Simulation summary

With HSE06, we obtain for W on Mg's site in MgAl2O4 spinel in Fd-3m a nearest-neighbour distance dNN of W (neighbour: O), charge +1 of 1.91 Å, a tungsten displacement from the lattice site in the +1 charge state of 0.34 Å, a nearest-neighbour distance dNN of W (neighbour: O), charge 0 of 1.93 Å, a tungsten displacement from the lattice site in the 0 charge state of 0.32 Å, a nearest-neighbour distance dNN of W (neighbour: O), charge -2 of 1.99 Å and a tungsten displacement from the lattice site in the -2 charge state of 0.49 Å.

Calculations on a Cl atom (bonded to 3 W of the surface) of the adsorbed product of the step TiCl4 → TiCl3* + Cl* on W(110) with half a monolayer of O adsorbed at three-fold hollows in a (2×1) pattern (coverage 0.88 per nm²) with RPBE ΔSCF on r²SCAN+rVV10 geometries (remark: its lab check passed, but had no case like this; the product may have lower forms) yield an EB(Cl 2p3/2) (EF = 0, calibrated to one experimental line) of 199.11 eV.

With HSE06 ΔSCF, we obtain for a Si atom (bonded to 3 Si at 2.37 to 2.38 Å; 2.1 Å from the defect's centre; 7.4 Å into the Si0.75Ge0.25 from the Si0.75Ge0.25/SiO2 interface at the channel's lower face) at a Si vacancy (charge -2; 7.3 Å into the Si0.75Ge0.25 from the Si0.75Ge0.25/SiO2 interface at the channel's upper face) in a stack of HfO2/SiO2/Si0.75Ge0.25(001) (channel strained to Si) (remark: atoms' shifts narrowly missed their lab check; one small model of the interface; the alloy is an ordered stand-in; an unsure alignment; the frozen core made Si's shifts 12% too large in test molecules; not converged with the cell's size) a Si 2p core-level shift relative to the same atom in the defect-free structure of -1.36 eV.

With RPBE//r²SCAN+rVV10, we obtain for the removal of one surface atom as Rh(g) on initially bare Rh(111), after adsorbing 4.0 S per nm² (0.75 nm² cell) (remark: not checked against measurements; an upper bound; r2SCAN+rVV10's magnetism here may be an artefact) an energy required for removal at the least strongly held site found, any ligands being taken from the surface of 6.44 eV.

With HSE06 on r²SCAN geometries, we obtain for an O atom (bonded to 2 In and 2 Zn; 3.87 Å from the defect) at two interstitial H from a split H2 (charge 0; as one H on metal and a hydroxyl; the metals nearest to either H are Zn at 1.7 Å, In at 2.1 Å, Zn at 2.5 Å, Zn at 2.5 Å and In at 2.7 Å) in amorphous InGaZnO4 (cooled at 270 K/ps) (remark: such values missed their lab check; a learned potential made the glass) a ¹⁷O quadrupolar coupling constant C_Q of 3.44 MHz.

With ωB97X-D3(BJ), we obtain for the initial complex of Pt(CH2CHCH2)2 with Si2H6 on the gas-phase ligand-exchange pathway to PtH(CH2CHCH2) + CH2CHCH2SiH2SiH3 (singlet) a length of the Pt–C bond that is cleaved in the reaction of 2.20 Å, a Mayer bond order of the Pt–C bond broken in the reaction of 1.38, a length of the Si–H bond that is cleaved in the reaction of 1.49 Å, a Mayer bond order of the Si–H bond broken in the reaction of 0.93, a d(Pt–H) for the bond formed by the reaction of 3.02 Å and a platinum-hydrogen bond order from Mayer analysis for the bond that the reaction forms of 0.00.

Calculations on migration of the S interstitial in TiSi in Pnma with RPBE on rescaled r²SCAN geometries (remark: not checked against measurements) yield a [010] migration barrier ΔE_mig without zero-point vibrational energy (ZPVE) of 1.42 eV and a ZPE-corrected migration barrier in the [010] direction (ZPE from r2SCAN) of 1.41 eV.

Calculations on Cl trapped at a vacancy of C in TiC in Fm-3m (Cl next to 6 Ti and 12 C) with RPBE on rescaled r²SCAN geometries (remark: not checked against measurements; the lowest interstitial has a host atom off its site, which may take a high barrier to reach) yield a ZPE-uncorrected E_bind(Cl_i–vacancy) with attraction taken as positive of 3.50 eV and a Cl–vacancy binding energy (relative to interstitial Cl, positive for attraction, with r2SCAN ZPE correction) of 3.50 eV.

Calculations on an O atom (bonded to 3 Ga and 1 Zn; to 1 In and 3 Ga without the defect; 3.01 Å from the defect) at interstitial H (charge -1; as a hydroxyl; nearest metals Ga at 2.3 Å, Ga at 2.4 Å, In at 2.7 Å, In at 2.8 Å and In at 3.0 Å) in amorphous 2:3:1 indium-gallium-zinc oxide with r2SCAN (remark: such values missed their lab check; a learned potential made the glass; metals trap two of the electrons, and in HSE06 such forms are almost never as stable as charge +1; includes a lasting rearrangement of the glass) yield a ¹⁷O quadrupolar coupling constant C_Q of 2.05 MHz and an asymmetry ηQ of the quadrupole coupling tensor of 0.88.

With r2SCAN, we obtain for o-ZrO2 (Pca2₁, polar) with 3.12% of O sites vacant and uncompensated ((001) film at -2% biaxial strain, Zr32O62 cell, uniform polarization reversal through the tetragonal structure) (remark: the same calculation in r2SCAN+rVV10 missed its lab check; real films switch at far lower fields) an intrinsic coercive field from max. dE/dP along the path, forward switching of 11.1 MV/cm and a homogeneous-switching coercive field from the path's steepest slope, backward of 10.9 MV/cm.

With r2SCAN, we obtain for interstitial Cl (Cl(i)) in WSi2 in I4/mmm (most stable site, Cl next to 2 W and 6 Si, Cl taken from Cl2 gas) (remark: not checked against measurements) a dissolution energy neglecting zero-point vibrations of 8.88 eV and a dissolution energy including zero-point vibrational energy of 8.94 eV.

With LAK on r²SCAN geometries, we obtain for a Ga atom (bonded to 4 O; 2.45 Å from the defect) at interstitial H (charge +1; as a hydroxyl; nearest metals Ga at 2.4 Å, Ga at 2.4 Å, Ga at 2.5 Å, Ga at 2.9 Å and Zn at 3.1 Å) in amorphous Ga-Zn oxide (Ga:Zn = 5:1) (remark: such values missed their lab check; a learned potential made the glass) a ⁷¹Ga QCC (C_Q) of 14.0 MHz.

With rev-vdW-DF2, we obtain for SiH2Br2* on tetragonal MoSi2(110) (Mo/Si termination) (remark: this method missed its lab check on binding energies; some starts fell apart, so it may be short-lived) a ΔG_ads (harmonic approximation, 200 °C, 10 Pa) of -0.92 eV, a ΔG_ads (harmonic approximation, 300 °C, 10 Pa) of -0.67 eV and a ΔG_ads (harmonic approximation, 400 °C, 10 Pa) of -0.42 eV.

With r2SCAN, we obtain for a Ga atom (bonded to 4 O; 2.39 Å from the defect) at interstitial H (charge +1; as a hydroxyl; nearest metals Ga at 2.4 Å, Zn at 2.5 Å, Ga at 2.8 Å, Zn at 2.9 Å and Ga at 3.1 Å) in amorphous 3:2:1 indium-gallium-zinc oxide (remark: not checked against measurements; a learned potential made the glass; without the cell's charged background, about 0.2 eV higher per unit of positive charge; with the core hole its sign may differ) an initial-state ΔBE(Ga 1s) vs. the Ga mean in the defect-free film of -0.02 eV and a Ga 1s BE shift (initial state only, same atom, defective minus pristine) of 0.22 eV.

With r²SCAN+rVV10, we obtain for a H dopant on an As site (H(As)) in ordered AlSb0.75As0.25 in P-43m (an ordered alloy) an unpaired-spin count for q = +2 of 0.0, an unpaired-spin count for q = 0 of 0.0, an unpaired-spin count for q = -1 of 1, an unpaired-spin count for q = -2 of 0.0 and a m_loc(H), q = -1, PAW-sphere projection of 0.00 μB.

Calculations on gaseous Si(OH)(OEt) (name: ethoxo(hydroxo)silicon) with binary-encounter-Bethe (BEB) theory on G0W0 levels//ωB97X-D3(BJ) (remark: not checked against measurements) yield a total electron-impact ionization cross section Q_ion(70 eV) of 12.6 Å², a total electron-impact ionization cross section Q_ion(100 eV) of 12.4 Å², a total electron-impact ionization cross section Q_ion(200 eV) of 10.0 Å², a total electron-impact ionization cross section Q_ion(500 eV) of 5.94 Å² and a total electron-impact ionization cross section Q_ion(1000 eV) of 3.62 Å².